- RhBiSe(001) surface (space group P213), 9.4 Å thick film: r2SCAN (remark: doubtful: the gap is so narrow that the bands may be crossed or inverted) theoretical smallest direct gap 0.239 eV